Crystal & Case & Theory & Remark & Slope of the defect formation energy versus biaxial strain in the (001) plane (tensile positive) for charge state 0 [meV/%] & dE_f/dε (uniaxial stress ∥ [100], tensile ε > 0, q = 0) [meV/%] \\
\hline
m-hafnia & point defect $\mathrm{W_{Hf}}$, lowest-energy configuration for each charge state & HSE06 & the supercell may bias an open shell's anisotropy; not checked against measurements & 40 & 8 \\